Relaxed structures from a DFT study of H on N's site at the threading edge (a-type) dislocation in AlN (P63mc)

They can include metastable forms and reference structures, such as a clean host or a free molecule. Learned potentials proposed many of the starting structures, and made any amorphous part.

The defect in the dipole's cell (Al340HN339, charge +2), relaxed in r2SCAN:
680
Lattice="26.4386 0 -0.0002 1.6211 26.9622 -0.0001 0 0 9.9566" pbc="T T T"
Al 21.162 19.117 0.024
Al 26.265 19.249 0.02
Al 18.154 19.398 0.012
Al 15.133 19.551 0
Al 23.85 21.78 0.018
Al 16.922 22.16 0.004
Al 20.041 22.061 0.067
N 9.001 9.055 1.818
N 18.877 0.207 1.905
N 22.145 0.15 1.902
N 25.425 0.209 1.901
N 2.317 0.372 1.899
N 15.569 0.377 1.903
N 5.652 0.555 1.9
N 8.955 0.646 1.902
N 12.25 0.566 1.903
N 20.54 2.823 1.897
N 23.774 2.814 1.895
N 0.598 2.893 1.896
N 17.291 2.917 1.899
N 3.915 3.058 1.898
N 13.992 3.09 1.9
N 7.28 3.275 1.901
N 10.637 3.297 1.902
N 18.989 5.528 1.893
N 22.17 5.471 1.891
N 25.357 5.495 1.891
N 2.139 5.605 1.896
N 15.782 5.66 1.898
N 5.43 5.819 1.903
N 12.497 5.879 1.905
N 8.987 6.239 1.929
N 20.66 8.19 1.883
N 23.724 8.162 1.882
N 26.782 8.238 1.882
N 17.623 8.311 1.884
N 3.347 8.419 1.879
N 14.643 8.502 1.879
N 6.231 8.71 1.856
N 11.78 8.779 1.853
N 22.209 10.87 1.876
N 25.197 10.898 1.876
N 19.237 10.985 1.878
N 1.708 11.075 1.876
N 16.304 11.188 1.879
N 4.61 11.338 1.872
N 13.4 11.413 1.87
N 7.501 11.606 1.855
N 10.498 11.632 1.855
N 20.764 13.64 1.872
N 23.699 13.551 1.867
N 26.619 13.718 1.874
N 17.861 13.881 1.881
N 3.077 13.995 1.879
N 14.94 14.084 1.878
N 6.003 14.221 1.87
N 9 14.31 1.867
N 12.002 14.261 1.87
N 22.273 16.264 1.871
N 25.112 16.331 1.877
N 19.423 16.564 1.876
N 1.533 16.652 1.883
N 16.493 16.763 1.885
N 4.478 16.862 1.879
N 13.528 16.916 1.88
N 7.482 16.974 1.876
N 10.514 16.991 1.876
N 21.196 19.215 1.896
N 26.23 19.271 1.906
N 18.174 19.423 1.894
N 2.825 19.488 1.882
N 5.888 19.611 1.883
N 12.074 19.649 1.886
N 15.145 19.561 1.891
N 8.981 19.667 1.884
N 23.765 21.676 1.944
N 20.264 21.925 1.911
N 27.246 21.973 1.902
N 16.966 22.132 1.91
N 4.116 22.172 1.897
N 7.349 22.284 1.893
N 10.55 22.316 1.894
N 13.746 22.263 1.899
N 22.105 24.446 1.915
N 25.419 24.463 1.907
N 18.767 24.632 1.909
N 2.339 24.658 1.901
N 5.662 24.838 1.898
N 15.457 24.825 1.905
N 8.939 24.942 1.898
N 12.191 24.939 1.9
H 23.692 18.73 2.056
Al 18.898 2.027 2.478
Al 22.154 1.968 2.477
Al 25.419 2.022 2.476
Al 2.288 2.173 2.476
Al 15.607 2.186 2.478
Al 5.628 2.362 2.476
Al 12.281 2.379 2.477
Al 8.961 2.466 2.476
Al 20.566 4.626 2.477
Al 23.768 4.616 2.477
Al 0.551 4.692 2.477
Al 17.355 4.721 2.478
Al 3.822 4.85 2.479
Al 14.097 4.888 2.479
Al 7.171 5.064 2.503
Al 10.734 5.1 2.495
Al 19.101 7.325 2.48
Al 22.184 7.266 2.479
Al 25.279 7.289 2.479
Al 1.914 7.397 2.481
Al 16.055 7.456 2.481
Al 4.92 7.588 2.483
Al 13.078 7.647 2.482
Al 7.762 7.901 2.485
Al 10.274 7.949 2.492
Al 23.712 9.945 2.479
Al 20.69 9.976 2.479
Al 26.725 10.025 2.479
Al 17.705 10.107 2.479
Al 3.248 10.214 2.477
Al 14.769 10.303 2.476
Al 6.148 10.49 2.471
Al 11.874 10.551 2.471
Al 9.007 10.754 2.469
Al 22.208 12.635 2.48
Al 25.205 12.665 2.479
Al 19.242 12.767 2.478
Al 1.713 12.858 2.476
Al 16.329 12.987 2.477
Al 4.615 13.126 2.475
Al 13.414 13.198 2.474
Al 7.525 13.357 2.475
Al 10.49 13.38 2.475
Al 23.713 15.283 2.48
Al 20.751 15.398 2.472
Al 26.648 15.48 2.475
Al 17.881 15.676 2.481
Al 3.083 15.785 2.48
Al 14.956 15.874 2.479
Al 6.015 15.994 2.477
Al 11.999 16.033 2.477
Al 9.003 16.079 2.476
Al 22.329 17.945 2.546
Al 19.554 18.349 2.468
Al 1.431 18.44 2.473
Al 4.406 18.644 2.476
Al 16.595 18.551 2.485
Al 13.577 18.698 2.479
Al 7.453 18.754 2.475
Al 10.521 18.771 2.476
Al 21.858 20.947 2.484
Al 25.676 21.011 2.486
Al 18.501 21.178 2.509
Al 2.549 21.256 2.472
Al 15.299 21.342 2.484
Al 5.773 21.393 2.474
Al 12.127 21.434 2.478
Al 8.959 21.452 2.475
Al 23.768 23.582 2.47
Al 20.387 23.751 2.496
Al 27.155 23.778 2.471
Al 17.053 23.929 2.487
Al 4.05 23.962 2.475
Al 7.325 24.076 2.475
Al 10.561 24.109 2.477
Al 13.791 24.058 2.48
Al 22.126 26.294 2.479
Al 25.415 26.302 2.475
Al 2.309 26.463 2.475
Al 18.806 26.451 2.483
Al 5.642 26.637 2.475
Al 15.489 26.631 2.479
Al 8.94 26.746 2.475
Al 12.205 26.745 2.477
Al 25.088 18.018 2.552
N 7.729 7.818 4.34
N 10.303 7.847 4.342
N 9.011 10.725 4.327
N 23.719 15.284 4.347
N 20.736 15.383 4.347
N 19.53 18.321 4.348
N 18.897 2.04 4.389
N 22.154 1.982 4.387
N 25.42 2.044 4.386
N 2.289 2.201 4.386
N 15.608 2.204 4.39
N 5.633 2.389 4.391
N 12.28 2.4 4.393
N 8.962 2.487 4.392
N 20.568 4.636 4.381
N 23.767 4.628 4.38
N 0.548 4.709 4.381
N 17.361 4.731 4.383
N 3.818 4.872 4.385
N 14.105 4.903 4.387
N 7.194 5.101 4.392
N 10.728 5.124 4.394
N 19.108 7.322 4.372
N 22.185 7.268 4.372
N 25.274 7.292 4.371
N 1.9 7.392 4.369
N 16.073 7.443 4.369
N 4.89 7.565 4.362
N 13.113 7.617 4.362
N 23.713 9.944 4.366
N 20.688 9.97 4.367
N 26.73 10.017 4.366
N 17.701 10.091 4.367
N 3.255 10.196 4.364
N 14.767 10.281 4.366
N 6.154 10.464 4.354
N 11.872 10.521 4.352
N 22.206 12.633 4.363
N 19.229 12.75 4.363
N 25.214 12.661 4.363
N 1.73 12.841 4.364
N 16.318 12.966 4.368
N 4.63 13.106 4.363
N 13.404 13.178 4.362
N 7.536 13.338 4.351
N 10.486 13.362 4.351
N 26.662 15.469 4.357
N 17.872 15.654 4.373
N 3.093 15.766 4.37
N 14.95 15.858 4.37
N 6.023 15.981 4.363
N 11.995 16.022 4.364
N 9.005 16.07 4.361
N 22.312 17.961 4.394
N 25.078 18.052 4.407
N 1.441 18.421 4.358
N 16.598 18.543 4.38
N 4.407 18.638 4.371
N 13.581 18.695 4.376
N 7.453 18.753 4.371
N 10.523 18.77 4.372
N 21.899 20.896 4.43
N 25.633 20.998 4.42
N 18.565 21.187 4.423
N 2.522 21.261 4.393
N 5.762 21.404 4.384
N 12.136 21.443 4.385
N 15.325 21.35 4.396
N 8.958 21.463 4.382
N 23.773 23.615 4.388
N 20.396 23.738 4.409
N 27.149 23.8 4.389
N 17.068 23.941 4.399
N 4.043 23.984 4.388
N 7.324 24.096 4.386
N 10.564 24.125 4.386
N 13.799 24.073 4.391
N 22.122 26.304 4.396
N 25.418 26.324 4.391
N 2.31 26.491 4.388
N 18.809 26.461 4.396
N 5.643 26.665 4.388
N 15.491 26.65 4.393
N 8.942 26.768 4.389
N 12.207 26.764 4.39
Al 5.423 5.829 4.94
Al 12.511 5.886 4.937
Al 8.997 6.296 4.861
Al 9.005 8.995 4.939
Al 18.871 0.246 4.968
Al 22.15 0.188 4.967
Al 25.439 0.253 4.965
Al 2.328 0.413 4.964
Al 15.559 0.412 4.968
Al 5.658 0.587 4.963
Al 12.243 0.594 4.965
Al 8.955 0.671 4.962
Al 20.539 2.848 4.964
Al 23.778 2.841 4.963
Al 0.604 2.925 4.962
Al 17.288 2.944 4.963
Al 3.919 3.09 4.959
Al 13.989 3.117 4.96
Al 7.283 3.307 4.953
Al 10.635 3.324 4.954
Al 18.992 5.538 4.961
Al 22.171 5.483 4.962
Al 25.356 5.509 4.961
Al 2.134 5.619 4.956
Al 15.79 5.669 4.956
Al 20.659 8.183 4.965
Al 23.725 8.158 4.965
Al 26.782 8.23 4.965
Al 17.623 8.298 4.964
Al 3.346 8.402 4.964
Al 14.648 8.481 4.963
Al 6.237 8.675 4.953
Al 11.776 8.738 4.954
Al 22.205 10.852 4.969
Al 25.206 10.879 4.969
Al 1.726 11.048 4.966
Al 19.224 10.96 4.967
Al 16.29 11.16 4.965
Al 4.629 11.309 4.962
Al 13.387 11.384 4.962
Al 7.519 11.574 4.958
Al 10.489 11.6 4.959
Al 23.705 13.521 4.976
Al 20.742 13.603 4.968
Al 26.648 13.681 4.971
Al 17.837 13.844 4.967
Al 3.106 13.961 4.966
Al 14.92 14.055 4.966
Al 6.026 14.195 4.964
Al 11.989 14.237 4.964
Al 9.005 14.291 4.961
Al 22.249 16.177 4.964
Al 25.144 16.253 4.983
Al 19.394 16.519 4.972
Al 1.566 16.617 4.972
Al 16.472 16.734 4.973
Al 4.5 16.841 4.969
Al 13.515 16.898 4.97
Al 7.492 16.962 4.966
Al 10.511 16.98 4.967
Al 21.047 19.177 4.96
Al 26.35 19.263 4.976
Al 18.151 19.391 4.983
Al 2.851 19.474 4.973
Al 5.898 19.611 4.97
Al 12.071 19.647 4.971
Al 15.135 19.551 4.978
Al 8.983 19.668 4.969
Al 23.84 21.83 4.978
Al 20.272 21.959 5.014
Al 27.282 22.028 4.982
Al 4.127 22.197 4.971
Al 16.959 22.153 4.986
Al 7.353 22.302 4.968
Al 10.55 22.33 4.969
Al 13.742 22.278 4.974
Al 22.106 24.502 4.976
Al 25.444 24.527 4.969
Al 2.356 24.704 4.968
Al 18.754 24.67 4.979
Al 5.672 24.87 4.967
Al 15.447 24.854 4.973
Al 8.942 24.966 4.966
Al 12.187 24.961 4.968
Al 23.665 18.786 5.234
N 6.231 8.709 6.834
N 11.78 8.779 6.831
N 9.001 9.055 6.796
N 4.611 11.337 6.85
N 13.399 11.412 6.848
N 7.501 11.606 6.834
N 10.498 11.631 6.833
N 23.701 13.544 6.848
N 20.752 13.618 6.848
N 6.005 14.22 6.849
N 9.001 14.31 6.845
N 12.001 14.26 6.848
N 22.247 16.173 6.807
N 25.133 16.278 6.839
N 21.027 19.2 6.823
N 26.36 19.279 6.844
N 18.878 0.21 6.884
N 22.146 0.154 6.881
N 25.428 0.214 6.88
N 2.318 0.375 6.877
N 15.57 0.376 6.882
N 5.652 0.556 6.878
N 8.955 0.647 6.88
N 12.25 0.566 6.881
N 20.54 2.824 6.875
N 23.774 2.815 6.874
N 0.599 2.895 6.875
N 17.291 2.917 6.877
N 3.915 3.058 6.876
N 13.992 3.09 6.878
N 7.281 3.275 6.879
N 10.637 3.297 6.88
N 18.988 5.527 6.871
N 22.17 5.471 6.869
N 25.357 5.495 6.87
N 2.14 5.605 6.874
N 15.781 5.659 6.876
N 5.43 5.819 6.881
N 12.497 5.879 6.884
N 8.987 6.238 6.908
N 20.66 8.188 6.861
N 23.725 8.161 6.86
N 26.782 8.237 6.86
N 17.622 8.309 6.862
N 3.348 8.418 6.857
N 14.642 8.501 6.857
N 22.208 10.865 6.853
N 25.198 10.895 6.853
N 19.233 10.977 6.855
N 1.711 11.07 6.855
N 16.303 11.186 6.858
N 26.629 13.706 6.853
N 17.857 13.877 6.861
N 3.08 13.992 6.857
N 14.938 14.083 6.856
N 19.417 16.56 6.872
N 1.539 16.651 6.868
N 16.485 16.762 6.863
N 4.484 16.861 6.857
N 13.525 16.916 6.858
N 7.485 16.974 6.854
N 10.513 16.991 6.855
N 18.127 19.421 6.871
N 2.863 19.489 6.861
N 5.9 19.613 6.861
N 12.07 19.65 6.864
N 15.129 19.562 6.868
N 8.983 19.668 6.862
N 23.81 21.758 6.863
N 20.307 21.913 6.931
N 27.27 21.991 6.884
N 16.969 22.134 6.888
N 4.123 22.176 6.874
N 7.351 22.286 6.871
N 10.551 22.317 6.872
N 13.746 22.264 6.877
N 22.111 24.457 6.897
N 25.428 24.479 6.888
N 18.773 24.628 6.893
N 2.343 24.664 6.88
N 5.664 24.84 6.876
N 15.459 24.825 6.883
N 8.94 24.943 6.876
N 12.192 24.939 6.878
N 23.651 18.896 7.047
Al 6.149 10.489 7.449
Al 11.873 10.551 7.45
Al 9.007 10.754 7.447
Al 22.154 17.868 7.406
Al 21.946 20.868 7.357
Al 25.7 21.005 7.411
Al 18.525 21.182 7.441
Al 2.559 21.257 7.45
Al 18.898 2.028 7.456
Al 22.154 1.97 7.455
Al 25.42 2.025 7.454
Al 2.289 2.175 7.455
Al 15.607 2.186 7.455
Al 5.629 2.362 7.455
Al 12.281 2.379 7.455
Al 8.961 2.466 7.455
Al 20.566 4.627 7.455
Al 23.768 4.616 7.455
Al 0.552 4.693 7.455
Al 17.355 4.721 7.456
Al 3.823 4.85 7.458
Al 14.096 4.888 7.457
Al 7.171 5.064 7.481
Al 10.734 5.099 7.473
Al 19.101 7.324 7.458
Al 22.184 7.265 7.457
Al 25.279 7.288 7.458
Al 1.914 7.396 7.46
Al 16.054 7.455 7.46
Al 4.921 7.587 7.461
Al 13.078 7.646 7.46
Al 7.762 7.9 7.463
Al 10.274 7.949 7.47
Al 23.712 9.943 7.458
Al 20.689 9.973 7.458
Al 26.726 10.023 7.458
Al 17.702 10.103 7.458
Al 3.25 10.211 7.456
Al 14.768 10.302 7.455
Al 22.207 12.63 7.457
Al 25.207 12.661 7.459
Al 19.234 12.755 7.459
Al 1.719 12.851 7.458
Al 16.326 12.985 7.456
Al 4.617 13.124 7.453
Al 13.412 13.197 7.453
Al 7.526 13.356 7.453
Al 10.49 13.38 7.453
Al 23.711 15.28 7.471
Al 20.734 15.364 7.466
Al 26.66 15.462 7.47
Al 17.87 15.671 7.46
Al 3.089 15.782 7.458
Al 14.951 15.872 7.457
Al 6.019 15.992 7.456
Al 11.997 16.032 7.455
Al 9.004 16.078 7.454
Al 25.202 17.992 7.451
Al 1.478 18.447 7.473
Al 19.494 18.359 7.476
Al 4.426 18.643 7.458
Al 16.571 18.552 7.464
Al 13.569 18.699 7.458
Al 7.459 18.754 7.455
Al 10.521 18.771 7.455
Al 15.301 21.343 7.455
Al 5.777 21.394 7.452
Al 12.128 21.435 7.455
Al 8.96 21.453 7.453
Al 23.777 23.59 7.452
Al 20.397 23.731 7.456
Al 27.16 23.787 7.454
Al 17.057 23.929 7.459
Al 4.052 23.965 7.454
Al 7.326 24.077 7.454
Al 10.562 24.11 7.455
Al 13.792 24.058 7.457
Al 22.125 26.296 7.457
Al 25.418 26.309 7.455
Al 18.808 26.448 7.454
Al 2.311 26.467 7.454
Al 5.643 26.639 7.453
Al 15.489 26.631 7.456
Al 8.94 26.746 7.454
Al 12.205 26.745 7.455
Al 23.565 19.142 8.992
N 19.108 7.322 9.35
N 25.274 7.292 9.349
N 1.9 7.393 9.347
N 16.073 7.444 9.348
N 4.889 7.566 9.34
N 13.113 7.618 9.341
N 7.729 7.819 9.319
N 10.303 7.847 9.32
N 23.713 9.944 9.345
N 20.688 9.97 9.345
N 26.729 10.019 9.344
N 17.701 10.091 9.346
N 3.252 10.2 9.343
N 14.767 10.282 9.344
N 6.152 10.464 9.332
N 11.872 10.521 9.33
N 9.01 10.725 9.305
N 22.206 12.632 9.34
N 19.23 12.749 9.345
N 25.213 12.662 9.341
N 1.721 12.851 9.345
N 16.32 12.968 9.347
N 4.626 13.108 9.342
N 13.404 13.179 9.341
N 7.534 13.339 9.329
N 10.485 13.362 9.329
N 23.717 15.288 9.342
N 20.747 15.378 9.345
N 17.876 15.66 9.349
N 3.083 15.77 9.347
N 14.952 15.859 9.349
N 6.019 15.982 9.342
N 11.995 16.021 9.343
N 9.003 16.07 9.34
N 22.271 17.89 9.259
N 25.036 18.089 9.319
N 22.336 20.648 9.288
N 18.899 2.041 9.367
N 22.154 1.98 9.366
N 25.42 2.042 9.365
N 2.288 2.201 9.365
N 15.607 2.208 9.367
N 5.633 2.389 9.369
N 12.28 2.402 9.371
N 8.962 2.487 9.371
N 20.568 4.636 9.359
N 23.767 4.628 9.358
N 0.548 4.709 9.359
N 17.361 4.731 9.361
N 3.818 4.872 9.363
N 14.104 4.904 9.365
N 7.194 5.102 9.371
N 10.727 5.125 9.372
N 22.185 7.268 9.35
N 26.629 15.496 9.352
N 1.409 18.435 9.369
N 19.555 18.358 9.374
N 16.602 18.545 9.363
N 4.397 18.639 9.354
N 13.58 18.694 9.356
N 7.449 18.753 9.351
N 10.521 18.77 9.352
N 25.617 20.985 9.364
N 18.518 21.193 9.377
N 2.523 21.263 9.37
N 15.312 21.349 9.37
N 5.761 21.404 9.363
N 12.133 21.442 9.362
N 8.956 21.462 9.36
N 23.771 23.588 9.391
N 20.386 23.746 9.382
N 27.146 23.794 9.372
N 17.061 23.946 9.378
N 4.043 23.984 9.367
N 7.323 24.096 9.365
N 10.563 24.125 9.365
N 13.796 24.073 9.369
N 22.121 26.297 9.377
N 25.417 26.319 9.372
N 2.309 26.489 9.368
N 18.806 26.475 9.37
N 5.643 26.665 9.367
N 15.49 26.654 9.371
N 8.942 26.768 9.367
N 12.206 26.765 9.368
Al 8.997 6.297 9.84
Al 18.873 0.248 9.947
Al 22.149 0.186 9.945
Al 25.438 0.25 9.943
Al 2.327 0.412 9.943
Al 15.555 0.42 9.946
Al 5.658 0.587 9.941
Al 12.242 0.596 9.943
Al 8.954 0.672 9.941
Al 20.54 2.849 9.943
Al 23.777 2.841 9.942
Al 0.604 2.925 9.94
Al 17.288 2.945 9.941
Al 3.919 3.09 9.938
Al 13.988 3.12 9.939
Al 7.283 3.308 9.932
Al 10.634 3.324 9.932
Al 18.992 5.539 9.939
Al 22.171 5.483 9.941
Al 25.356 5.509 9.939
Al 2.134 5.619 9.935
Al 15.79 5.67 9.934
Al 5.423 5.829 9.918
Al 12.511 5.887 9.915
Al 20.659 8.184 9.943
Al 23.725 8.159 9.943
Al 26.782 8.232 9.943
Al 17.624 8.299 9.943
Al 3.345 8.405 9.942
Al 14.648 8.482 9.942
Al 6.237 8.676 9.932
Al 11.775 8.738 9.932
Al 9.005 8.995 9.917
Al 22.206 10.853 9.947
Al 25.205 10.882 9.947
Al 19.225 10.961 9.946
Al 1.722 11.054 9.945
Al 16.291 11.161 9.943
Al 4.628 11.311 9.94
Al 13.387 11.384 9.941
Al 7.518 11.574 9.937
Al 10.489 11.6 9.937
Al 23.704 13.528 9.949
Al 20.746 13.604 9.95
Al 26.634 13.7 9.948
Al 17.84 13.847 9.945
Al 3.102 13.965 9.945
Al 14.921 14.055 9.945
Al 6.024 14.196 9.943
Al 11.988 14.237 9.943
Al 9.004 14.291 9.94
Al 19.404 16.524 9.943
Al 4.494 16.841 9.948
Al 13.515 16.897 9.949
Al 7.489 16.962 9.945
Al 10.51 16.979 9.945
Al 5.892 19.61 9.949
Al 8.981 19.668 9.948
Al 27.271 22.011 9.944
Al 4.125 22.196 9.949
Al 7.352 22.302 9.947
Al 10.548 22.33 9.947
Al 25.439 24.518 9.945
Al 2.354 24.7 9.946
Al 5.671 24.87 9.945
Al 8.941 24.966 9.945
Al 12.185 24.962 9.946
Al 22.262 16.214 9.952
Al 25.102 16.337 9.955
Al 1.553 16.622 9.95
Al 16.475 16.735 9.953
Al 2.834 19.478 9.954
Al 12.069 19.646 9.95
Al 13.734 22.278 9.952
Al 22.111 24.492 9.955
Al 18.732 24.702 9.955
Al 15.44 24.86 9.951
